Compound; System; Method; r(Br-Hf) at the TS, bond formed [Å]; r(Si-F) at the TS, bond formed [Å]; Interatomic Si-Br distance in the activated complex (bond cleaved by the reaction) [Å]; Lower bound on the barrier's imaginary frequency along the reaction coordinate at the transition state [cm^-1]
HfF4(100) facet; ligand transfer F* + SiBr4 → Br* + SiFBr3, which hands Br to a top Hf atom (originally bonded to 6 F), 1.52 nm² surface cell; r2SCAN+rVV10; 2.74; 1.86; 2.57; 40